Calculated properties

When the 180° domain wall on (010) in polar orthorhombic (Pca21) HfO2 (with the tetragonal pattern kept and the polar layers in register, at -3% biaxial strain across the polar axis) is calculated with HSE06 on r²SCAN+rVV10 geometries (remark: not checked against measurements), the calculated band gap (of a single domain, on the supercell's k-mesh) is 6.0 eV, the calculated band gap (with the walls, on the supercell's k-mesh) is 5.9 eV, the valence band edge relative to a single domain's is 0.16 eV and the conduction band edge relative to a single domain's is 0.04 eV.
We ran HSE06 on r²SCAN+rVV10 geometries on sphalerite-type GaN with Zr occupying 6.25% of the cation sublattice and compensating vacancies occupying 2.08% of it (unstressed, disorder represented by a single Ga44Zr3N48 quasirandom cell) (remark: this method missed its lab check) and found that its calculated band gap (counting any defect levels) is 2.4 eV.
We ran HSE06 on r²SCAN+rVV10 geometries on O-deficient orthorhombic Pca2_1 HfO2 with uncompensated vacancies on 1.56% of the O sites ((111) film at +2% biaxial strain, Hf32O63 cell, uniform polarization reversal with the polar and spacer layers swapping roles) (remark: another path to the same state is lower) and found that its calculated band gap (at the transition state) is 2.8 eV.
We ran HSE06 on r²SCAN+rVV10 geometries on layered hexagonal (held flat) GaN with Sc on 25% of the cation sites, with the dopants confined to every second basal plane (stress-free, Ga36Sc12N48 cell) (remark: this method missed its lab check) and found that its calculated band gap (counting any defect levels) is 2.3 eV.
When Pbcn Hf0.5Zr0.5O2 (εxx = εyy = -1% referred to the polar phase's (001) plane, this phase's own lowest-energy orientation, one SQS realization, Hf16Zr16O64) is calculated with LDA (remark: not checked against measurements), the calculated band gap is 4.7 eV.
We ran HSE06 on r²SCAN+rVV10 geometries on monoclinic (P21/c) ZrO2 with La on 6.25% of the cation sites and compensating vacancies on 1.56% of the O sites (clamped to the polar phase's (001) plane at +3% biaxial strain, in its own lowest orientation, one quasi-random Zr30La2O63 cell) (remark: not checked against measurements) and found that its calculated band gap (counting any defect levels) is 5.0 eV.
When (Mg, Mo)-codoped w-GaN with Mg on 12.5% and Mo on 4.17% of cation sites (unstressed, disorder represented by a single Ga40Mg6Mo2N48 quasirandom cell) is calculated with LDA (remark: the same calculation in HSE06 missed its lab check), the calculated band gap (counting any defect levels) is 0.9 eV.
We ran HSE06 on r²SCAN+rVV10 geometries on the antipolar Pbca polymorph of HfO2 with zirconium on 75% of the metal sites (each cation plane normal to the polar phase's b axis filled before the adjacent one is started) (no applied stress or strain, modeled with a Zr24Hf8O64 cell) and found that its calculated band gap (counting any defect levels) is 5.6 eV.
When t-phase HfO2 (P42/nmc) with 12.5% Gd (cation-site basis) and 3.12% compensating O vacancies (O-site basis) (εxx = εyy = +2% referred to the polar phase's (111) plane, this phase's own lowest-energy orientation, one SQS realization, Hf28Gd4O62) is calculated with HSE06 on r²SCAN+rVV10 geometries (remark: not checked against measurements; the tetragonal cell is distorted, and is tetragonal only on average; 4f levels left out), the calculated band gap (counting any defect levels) is 5.9 eV.
We ran HSE06 on r²SCAN+rVV10 geometries on (Mg, Ti)-codoped w-Al0.67Sc0.33N with Mg on 2.08% and Ti on 2.08% of cation sites (zero stress, single Al30Sc16TiMgN48 SQS, homogeneous polarization switching via the nonpolar h-BN-like phase) and found that its calculated band gap (at the transition state) is 2.8 eV.
When tetragonal (P42/nmc) ZrO2 with Te on 3.12% of the cation sites (stress-free, one quasi-random Zr31TeO64 cell) is calculated with HSE06 on r²SCAN+rVV10 geometries (remark: not checked against measurements), the calculated band gap (counting any defect levels) is 4.5 eV.
We ran LDA on ZrO2 with the monoclinic P21/c structure and 6.25% cationic substitution by Ce (εxx = εyy = -3% referred to the polar phase's (001) plane, this phase's own lowest-energy orientation, one SQS realization, Zr30Ce2O64) (remark: not checked against measurements; the monoclinic phase is strongly distorted) and found that its calculated band gap (counting any defect levels) is 2.5 eV.